DFT results

Q: What does PBEsol give for a Pd dopant on an Au site in AgAuMg2 [Fm-3m] (1 out of 16) (remark: doubtful)?
A: The average DOS within approximately ±0.4 eV of the Fermi level is 0.265 states/eV per atom.

Q: What does HSE06 give for Pt substituting for Rh in a sheet of RhAlCl6 (1 in 4)?
A: The calculated largest spacing between adjacent energy levels near the Fermi level is 2.111 eV, the calculated energy gap between occupied and unoccupied states is 2.111 eV, the total spin magnetic moment of the cell is 1 μ_B and the largest local spin magnetic moment μ_spin is 0.554 μ_B.

Task: estimate the PBEsol result for a Sb dopant on a Ru site in Al2Ru [I4/mmm] (1 out of 9) (remark: doubtful: the moment doesn't fit the electron count, so bands are partly filled on this k-mesh).
Answer: total spin magnetic moment of the cell 0.628 μ_B and largest local spin magnetic moment μ_spin 0.134 μ_B

Task: estimate the HISS result for the (110) surface plane of AgCl (silver(I) chloride) [P42/mnm] (17.5-Å-thick slab) (remark: doubtful: it includes the strain energy of another functional's geometry).
Answer: surface energy per unit area 0.28 J/m^2

Task: estimate the EAM (force field) result for the (100) surface of Ta3WMo2 [Cmmm] (6.9 Å film).
Answer: surface energy per unit area 2.19 J/m^2

Task: estimate the PBEsol result for a neutral Pd-on-Au antisite (site 2 of 2) in SnAu6Pd [P-6m2] (24-atom simulation cell, with respect to the elemental phases).
Answer: energy of formation -0.38 eV

Q: What does r2SCAN give for GaPd2Ba [R-3m]?
A: The average DOS within approximately ±0.2 eV of the Fermi level is 0.456 states/eV per atom and the Fermi-surface average of vF is 5.418 10⁵ m/s.

Q: What does HISS give for a neutral Zr vacancy (site 1 of 2) in WTaZr2C4 [P2/m] (supercell of 32 atoms)?
A: The average DOS within approximately ±0.4 eV of the Fermi level is 0.196 states/eV per atom.

Task: estimate the PBEsol+DMFT result for the (100) surface of RuFeSi [Cmcm] (7.6 Å film).
Answer: calculated VBM–CBM gap 0.00 eV

Q: What does HSE06 give for Co2Hf3Si2Ge [Cmc21]?
A: The E_form is -0.66 eV per atom.

Task: estimate the BEEF-vdW result for an Al dopant on a Zn site in ordered Hg0.5Zn0.5Se [P-4m2] (1 out of 8).
Answer: calculated energy gap between occupied and unoccupied states 0.000 eV

Task: estimate the HSE06 result for a neutral Zr vacancy in TiZrN [C2/m] (supercell of 36 atoms).
Answer: average DOS within approximately ±0.4 eV of the Fermi level 0.477 states/eV per atom

Q: What does LDA give for beta-silver cadmium iodide [I-42m] (remark: doubtful: it includes the strain energy of another functional's geometry)?
A: The E_form is -0.57 eV per atom.

Task: estimate the HSE06 result for ordered RbI0.25Cl1.75 [Amm2].
Answer: E_form -1.32 eV per atom

Task: estimate the vdW-DF-cx result for a sheet of SiSe [Cmc21] (1 layer).
Answer: me* 0.60 mₑ

Q: What does r2SCAN give for wurtzite magnesium telluride?
A: The calculated largest spacing between adjacent energy levels near the Fermi level is 3.159 eV and the calculated energy gap between occupied and unoccupied states is 3.159 eV.
In the lab, it shows a band gap of 3.49 eV (β, wurtzite, direct).

Task: estimate the r2SCAN result for Ti2Ta2C3 [C2/m].
Answer: average volume per atom 12.0 Å^3/atom

Q: What does r²SCAN+D3(BJ) give for a sheet of Pt2S3Se?
A: The calculated largest spacing between adjacent energy levels near the Fermi level is 1.828 eV and the calculated energy gap between occupied and unoccupied states is 1.828 eV.

Task: estimate the HSE06 result for the (11-20) surface plane of SnYCsCl6 [P312] (14.3-Å-thick slab).
Answer: calculated VBM–CBM gap 4.61 eV

Q: What does rev-vdW-DF2 give for the (100) surface plane of CuHfSc [P4/nmm] (7.8-Å-thick slab)?
A: The average DOS within approximately ±0.2 eV of the Fermi level is 1.405 states/eV per atom.

Q: What does PET-OMat-S (machine-learned potential) give for AuRu2Ti3 [P4/mmm] (remark: without LO-TO splitting)?
A: The highest optical phonon frequency at Γ is 308 cm-1.

Q: What does r2SCAN give for FeCuPt3Pd4 [Fmm2]?
A: The net magnetization is 0.58 Bohr magnetons per atom.

Task: estimate the LDA result for an Ir dopant on a Co site (11-fold site) in Co6CaAs4 [P-6m2] (1 out of 18).
Answer: average DOS within approximately ±0.4 eV of the Fermi level 0.708 states/eV per atom

Task: estimate the HSE06 result for Ca4GeS5 [I4].
Answer: lattice parameter a 8.968 Å, length of lattice vector c 5.687 Å, calculated density 2.856 g/cm^3, nearest-neighbor distance averaged over all atoms 2.735 Å and mean nearest-neighbour (NN) separation for sulfur 2.733 Å